Relaxed structures from a DFT study of BH3 adsorbed on Ru(10-15) precovered with 1.8 acac per nm²

They can include metastable forms and reference structures, such as a clean host or a free molecule. Learned potentials proposed many of the starting structures, and made any amorphous part.

A slab (BC15H24O6Ru100), relaxed in rev-vdW-DF2 with the first 50 atoms held:
146
Lattice="14.2115 0 0 -6.4626 11.9131 0 0 0 25" pbc="T T F"
Ru 7.378 0.919 6
Ru 6.086 3.301 6
Ru 4.793 5.684 6
Ru 3.501 8.067 6
Ru 2.208 10.449 6
Ru 0.273 0.148 6.134
Ru -1.02 2.53 6.134
Ru -2.312 4.913 6.134
Ru -3.605 7.296 6.134
Ru -4.897 9.678 6.134
Ru 4.793 1.058 6.803
Ru 3.501 3.441 6.803
Ru 2.208 5.824 6.803
Ru 0.916 8.206 6.803
Ru -0.377 10.589 6.803
Ru 11.899 0.287 6.937
Ru 10.607 2.67 6.937
Ru 9.314 5.053 6.937
Ru 8.022 7.435 6.937
Ru 6.729 9.818 6.937
Ru 2.208 1.198 7.607
Ru 0.916 3.581 7.607
Ru -0.377 5.963 7.607
Ru -1.669 8.346 7.607
Ru -2.962 10.729 7.607
Ru 9.314 0.427 7.741
Ru 8.022 2.81 7.741
Ru 6.729 5.192 7.741
Ru 5.437 7.575 7.741
Ru 4.144 9.957 7.741
Ru -0.377 1.338 8.411
Ru -1.669 3.72 8.411
Ru -2.962 6.103 8.411
Ru -4.254 8.485 8.411
Ru -5.547 10.868 8.411
Ru 6.729 0.567 8.544
Ru 5.437 2.949 8.544
Ru 4.144 5.332 8.544
Ru 2.852 7.714 8.544
Ru 1.559 10.097 8.544
Ru 11.25 1.477 9.214
Ru 9.957 3.86 9.214
Ru 8.665 6.242 9.214
Ru 7.372 8.625 9.214
Ru 6.08 11.008 9.214
Ru 4.144 0.706 9.348
Ru 2.852 3.089 9.348
Ru 1.559 5.471 9.348
Ru 0.267 7.854 9.348
Ru -1.026 10.237 9.348
Ru 8.674 1.627 10.033
Ru 7.37 4.001 10.01
Ru 6.085 6.386 10.022
Ru 4.803 8.771 10.024
Ru 3.497 11.153 10.027
Ru 1.571 0.851 10.117
Ru 0.269 3.233 10.121
Ru -1.02 5.618 10.14
Ru -2.309 7.998 10.139
Ru -3.599 10.381 10.128
Ru 6.079 1.769 10.772
Ru 4.783 4.134 10.781
Ru 3.484 6.528 10.778
Ru 2.192 8.903 10.777
Ru 0.898 11.283 10.792
Ru 11.889 3.346 10.934
Ru 10.578 5.738 10.923
Ru 9.295 8.143 10.931
Ru 13.175 0.975 10.957
Ru 8.002 10.521 10.959
Ru 2.175 4.255 11.609
Ru 0.89 6.66 11.639
Ru -1.698 11.395 11.631
Ru 10.582 1.121 11.715
Ru 3.463 1.908 11.651
Ru 9.287 3.516 11.733
Ru 7.99 5.871 11.747
Ru 6.706 8.26 11.73
Ru -0.382 9.041 11.676
Ru 5.411 10.641 11.72
Ru 0.89 2.017 12.324
Ru -0.405 4.36 12.318
Ru -3.028 9.206 12.328
Ru -4.268 11.575 12.32
Ru -1.686 6.796 12.388
Ru 7.969 1.213 12.504
Ru 6.645 3.652 12.471
Ru 5.354 5.994 12.472
Ru 4.108 8.404 12.457
Ru 2.792 10.719 12.474
Ru 12.583 2.197 13.123
Ru 11.255 4.476 13.139
Ru 9.876 6.99 13.133
Ru 8.72 9.365 13.117
Ru 7.449 11.741 13.162
Ru 5.415 1.438 13.263
Ru 4.19 3.843 13.319
Ru 2.858 6.188 13.271
Ru 1.605 8.549 13.32
Ru 0.33 10.998 13.303
B -2.664 6.276 14.27
H -1.523 6.906 14.271
O 7.65 0.65 14.607
O 12.766 0.807 14.752
H -2.551 5.105 14.847
H -3.59 7.004 14.842
O 7.788 10.33 14.793
O -0.873 10.543 14.935
H 1.502 2.412 15.04
H 7.891 3.25 15.027
C 6.655 1.479 15.066
H 10.072 0.891 15.245
C 1.905 5.686 15.249
O 1.86 8.065 15.207
O 3.598 3.943 15.301
H 0.818 5.807 15.257
C 2.65 6.944 15.265
H -3.463 10.605 15.332
C 2.359 4.351 15.393
C -1.537 11.522 15.438
C 5.365 0.966 15.462
C 12.039 0.199 15.644
H 0.321 3.622 15.646
H 7.047 7.894 15.586
C 7.166 2.751 15.692
C 1.36 3.276 15.716
H 4.471 7.993 15.667
C 6.959 10.012 15.746
H 6.342 3.443 15.911
H 4.722 1.676 15.987
H 4.556 6.234 16.007
C 10.801 0.911 16.078
C 3.919 7.127 16.059
C -2.851 11.156 16.068
C 5.909 10.845 16.155
H 11.022 1.97 16.279
H 3.058 0.121 16.423
C 7.189 8.669 16.361
H 7.686 2.507 16.637
H 1.555 2.92 16.743
H 8.236 8.591 16.694
H -2.664 10.471 16.911
H 5.259 10.456 16.938
H 10.339 0.443 16.956
H 3.66 7.325 17.116
H 6.516 8.474 17.204

A slab (BC15H24O6Ru100), relaxed in rev-vdW-DF2 with the first 50 atoms held:
146
Lattice="14.2115 0 0 -6.4626 11.9131 0 0 0 25" pbc="T T F"
Ru 7.378 0.919 6
Ru 6.086 3.301 6
Ru 4.793 5.684 6
Ru 3.501 8.067 6
Ru 2.208 10.449 6
Ru 0.273 0.148 6.134
Ru -1.02 2.53 6.134
Ru -2.312 4.913 6.134
Ru -3.605 7.296 6.134
Ru -4.897 9.678 6.134
Ru 4.793 1.058 6.803
Ru 3.501 3.441 6.803
Ru 2.208 5.824 6.803
Ru 0.916 8.206 6.803
Ru -0.377 10.589 6.803
Ru 11.899 0.287 6.937
Ru 10.607 2.67 6.937
Ru 9.314 5.053 6.937
Ru 8.022 7.435 6.937
Ru 6.729 9.818 6.937
Ru 2.208 1.198 7.607
Ru 0.916 3.581 7.607
Ru -0.377 5.963 7.607
Ru -1.669 8.346 7.607
Ru -2.962 10.729 7.607
Ru 9.314 0.427 7.741
Ru 8.022 2.81 7.741
Ru 6.729 5.192 7.741
Ru 5.437 7.575 7.741
Ru 4.144 9.957 7.741
Ru -0.377 1.338 8.411
Ru -1.669 3.72 8.411
Ru -2.962 6.103 8.411
Ru -4.254 8.485 8.411
Ru -5.547 10.868 8.411
Ru 6.729 0.567 8.544
Ru 5.437 2.949 8.544
Ru 4.144 5.332 8.544
Ru 2.852 7.714 8.544
Ru 1.559 10.097 8.544
Ru 11.25 1.477 9.214
Ru 9.957 3.86 9.214
Ru 8.665 6.242 9.214
Ru 7.372 8.625 9.214
Ru 6.08 11.008 9.214
Ru 4.144 0.706 9.348
Ru 2.852 3.089 9.348
Ru 1.559 5.471 9.348
Ru 0.267 7.854 9.348
Ru -1.026 10.237 9.348
Ru 8.672 1.624 10.029
Ru 7.369 4 10.005
Ru 6.083 6.389 10.019
Ru 4.803 8.773 10.024
Ru 3.496 11.152 10.029
Ru 1.571 0.853 10.114
Ru 0.271 3.23 10.12
Ru -1.019 5.619 10.141
Ru -2.307 7.997 10.14
Ru -3.601 10.381 10.122
Ru 6.082 1.762 10.788
Ru 4.786 4.135 10.777
Ru 3.482 6.531 10.777
Ru 2.196 8.908 10.776
Ru 0.916 11.289 10.767
Ru 11.892 3.347 10.931
Ru 10.579 5.743 10.92
Ru 9.293 8.143 10.929
Ru 13.18 0.976 10.955
Ru 8 10.518 10.958
Ru 2.177 4.252 11.609
Ru 0.891 6.662 11.641
Ru -1.697 11.403 11.627
Ru 10.588 1.124 11.711
Ru 3.483 1.902 11.668
Ru 9.287 3.51 11.725
Ru 7.989 5.869 11.745
Ru 6.704 8.258 11.731
Ru -0.38 9.038 11.667
Ru 5.401 10.646 11.727
Ru 0.902 2.016 12.323
Ru -0.4 4.362 12.316
Ru -3.031 9.206 12.326
Ru -4.275 11.572 12.321
Ru -1.688 6.794 12.391
Ru 7.975 1.236 12.512
Ru 6.644 3.682 12.464
Ru 5.353 6.003 12.47
Ru 4.109 8.409 12.458
Ru 2.776 10.725 12.482
Ru 12.59 2.199 13.12
Ru 11.249 4.47 13.133
Ru 9.875 6.989 13.131
Ru 8.721 9.362 13.116
Ru 7.443 11.746 13.166
Ru 5.411 1.448 13.291
Ru 4.176 3.847 13.307
Ru 2.856 6.19 13.272
Ru 1.607 8.567 13.327
Ru 0.238 10.938 13.259
B -2.671 6.264 14.269
H -1.528 6.889 14.274
O 8.389 1.648 14.559
O 12.861 0.854 14.778
H -2.558 5.09 14.843
H -3.596 6.992 14.844
O 7.781 10.319 14.775
H 1.469 2.435 15.004
C 5.75 0.322 15.227
C 7.452 2.242 15.199
H 8.441 4.148 15.201
O 1.849 8.058 15.205
O 0.207 11.249 15.204
O 3.602 3.94 15.296
C 1.908 5.682 15.254
H 0.82 5.801 15.266
C 2.649 6.943 15.262
H -2.419 10.917 15.285
C 6.124 1.724 15.36
C 2.363 4.347 15.4
H 3.648 0.714 15.639
H 10.332 1.279 15.591
H 7.024 7.929 15.626
C 1.367 3.271 15.723
H 0.33 3.628 15.71
H 4.461 8.009 15.665
C 12.217 0.315 15.773
C 7.008 10.049 15.786
C -2.066 11.834 15.776
H 5.425 2.362 15.907
C 7.821 3.535 15.876
H 4.562 6.248 15.997
C 3.918 7.136 16.054
H 6.939 4.1 16.202
C 6.05 10.948 16.27
C 11.121 1.144 16.354
C 7.211 8.699 16.396
H 11.503 2.149 16.597
H 1.604 2.866 16.722
H 8.264 8.588 16.7
H 8.435 3.295 16.762
H -1.961 11.631 16.858
H 3.659 7.328 17.112
H 5.456 10.613 17.12
H 10.683 0.684 17.248
H 6.557 8.527 17.259

A slab (BC15H24O6Ru100), relaxed in rev-vdW-DF2 with the first 50 atoms held:
146
Lattice="14.2115 0 0 -6.4626 11.9131 0 0 0 25" pbc="T T F"
Ru 7.378 0.919 6
Ru 6.086 3.301 6
Ru 4.793 5.684 6
Ru 3.501 8.067 6
Ru 2.208 10.449 6
Ru 0.273 0.148 6.134
Ru -1.02 2.53 6.134
Ru -2.312 4.913 6.134
Ru -3.605 7.296 6.134
Ru -4.897 9.678 6.134
Ru 4.793 1.058 6.803
Ru 3.501 3.441 6.803
Ru 2.208 5.824 6.803
Ru 0.916 8.206 6.803
Ru -0.377 10.589 6.803
Ru 11.899 0.287 6.937
Ru 10.607 2.67 6.937
Ru 9.314 5.053 6.937
Ru 8.022 7.435 6.937
Ru 6.729 9.818 6.937
Ru 2.208 1.198 7.607
Ru 0.916 3.581 7.607
Ru -0.377 5.963 7.607
Ru -1.669 8.346 7.607
Ru -2.962 10.729 7.607
Ru 9.314 0.427 7.741
Ru 8.022 2.81 7.741
Ru 6.729 5.192 7.741
Ru 5.437 7.575 7.741
Ru 4.144 9.957 7.741
Ru -0.377 1.338 8.411
Ru -1.669 3.72 8.411
Ru -2.962 6.103 8.411
Ru -4.254 8.485 8.411
Ru -5.547 10.868 8.411
Ru 6.729 0.567 8.544
Ru 5.437 2.949 8.544
Ru 4.144 5.332 8.544
Ru 2.852 7.714 8.544
Ru 1.559 10.097 8.544
Ru 11.25 1.477 9.214
Ru 9.957 3.86 9.214
Ru 8.665 6.242 9.214
Ru 7.372 8.625 9.214
Ru 6.08 11.008 9.214
Ru 4.144 0.706 9.348
Ru 2.852 3.089 9.348
Ru 1.559 5.471 9.348
Ru 0.267 7.854 9.348
Ru -1.026 10.237 9.348
Ru 8.667 1.613 10.006
Ru 7.376 4.006 10.019
Ru 6.096 6.388 10.023
Ru 4.786 8.771 10.024
Ru 3.507 11.157 10.013
Ru 1.567 0.847 10.118
Ru 0.28 3.241 10.13
Ru -1.014 5.621 10.129
Ru -2.308 8 10.121
Ru -3.599 10.381 10.114
Ru 6.075 1.748 10.784
Ru 4.774 4.144 10.778
Ru 3.488 6.523 10.775
Ru 2.212 8.905 10.785
Ru 0.917 11.302 10.787
Ru 11.887 3.362 10.946
Ru 10.597 5.751 10.941
Ru 8.014 10.506 10.943
Ru 13.176 0.978 10.953
Ru 9.296 8.135 10.954
Ru 3.478 1.868 11.608
Ru 2.196 4.277 11.636
Ru 0.905 6.636 11.64
Ru -1.702 11.44 11.647
Ru 10.602 1.122 11.722
Ru 9.273 3.479 11.727
Ru 7.993 5.873 11.731
Ru 6.695 8.263 11.726
Ru -0.405 9.028 11.652
Ru 5.425 10.645 11.707
Ru 0.899 1.975 12.31
Ru -1.721 6.832 12.324
Ru -2.978 9.184 12.323
Ru -4.278 11.544 12.322
Ru -0.412 4.373 12.366
Ru 7.937 1.292 12.472
Ru 6.647 3.611 12.471
Ru 5.403 6.026 12.459
Ru 4.108 8.338 12.476
Ru 2.829 10.79 12.519
Ru 12.615 2.221 13.147
Ru 11.257 4.617 13.146
Ru 10 6.981 13.112
Ru 7.424 11.706 13.101
Ru 8.732 9.358 13.153
Ru 5.489 1.434 13.328
Ru 4.143 3.812 13.274
Ru 2.861 6.193 13.314
Ru 1.589 8.584 13.255
Ru 0.299 10.948 13.255
O -0.637 3.716 14.437
H 3.098 10.965 14.396
B 1.973 10.331 14.502
O 9.043 7.938 14.795
O 7.67 10.394 14.776
O 11.543 1.737 14.854
C -1.62 4.574 14.885
H -0.319 6.299 14.887
H 2.704 0.052 14.996
H 8.84 2.092 14.995
H 2.119 9.175 15.03
H 1.073 11.068 15.03
C 3.117 3.315 15.223
H 2.029 3.438 15.216
O 3.077 5.696 15.202
O 4.812 1.577 15.259
C 10.848 2.731 15.301
C 11.301 4.079 15.323
C 3.865 4.572 15.256
H 5.052 10.715 15.337
C 3.573 1.981 15.365
C -1.061 5.813 15.541
H 8.297 5.548 15.596
C 2.581 0.904 15.691
H 1.542 1.256 15.658
H 5.683 5.614 15.684
C 6.942 9.834 15.697
C 9.498 2.372 15.845
H -1.855 6.536 15.776
C 8.212 7.667 15.759
H 10.697 4.78 15.899
H 5.761 3.852 16.016
C 5.125 4.747 16.065
C 7.219 8.552 16.198
C 5.771 10.624 16.172
H 9.024 3.196 16.393
C 8.376 6.318 16.384
H 6.076 11.653 16.419
H 9.581 1.483 16.488
H -0.545 5.526 16.475
H 2.808 0.523 16.702
H 9.386 6.244 16.822
H 6.572 8.196 16.998
H 5.27 10.157 17.028
H 4.855 4.938 17.12
H 7.633 6.127 17.167
